[AM05] iron monosilicide (FeSi) (Fm3̄m) (remark: not the ground state; doubtful: it includes the strain energy of another functional's geometry): E − E(P213) = 893.5 meV atom⁻¹